Simulation summary

BiAlO3 (R3m), +0.5% biaxial strain parallel to (0001) / revPBE / directional harmonic mean hole mass ⟨1/mh*⟩⁻¹ 1.409 m_0
Ge3Br2I4 (P-3m1) / rSCAN / directional harmonic mean hole mass ⟨1/mh*⟩⁻¹ 1.375 m_0
HfGe3O8 (C2/m) / optB86b-vdW+U / directional harmonic mean hole mass ⟨1/mh*⟩⁻¹ 1.577 m_0
Ge2PBr, isolated sheet, biaxial strain ε∥ = -2% / DFT-PBEsol / directional harmonic mean hole mass ⟨1/mh*⟩⁻¹ 0.257 m_0 / E_strained − E_unstrained 5.090 meV atom⁻¹ / mean in-plane 2D stress (positive = tensile) -2.029 N/m
CdSnO2 (P4/nmm), under 2 GPa / rVV10 / directional harmonic mean hole mass ⟨1/mh*⟩⁻¹ 0.840 m_0
Al3PAs2 (Imm2) / TPSS / directional harmonic mean hole mass ⟨1/mh*⟩⁻¹ 0.330 m_0
Sr2ZrTiO6 (I4/m), -1.5% biaxial strain parallel to (110) / DFT-PBE (remark: doubtful) / directional harmonic mean hole mass ⟨1/mh*⟩⁻¹ 2.215 m_0
Cd3MgSe3Te (P3m1), [11-20] axis strained uniaxially by +1% / DFT-PBEsol / directional harmonic mean hole mass ⟨1/mh*⟩⁻¹ 0.309 m_0 / E_strained − E_unstrained 0.322 meV atom⁻¹ / applied uniaxial stress (σ > 0 for tension) 0.390 GPa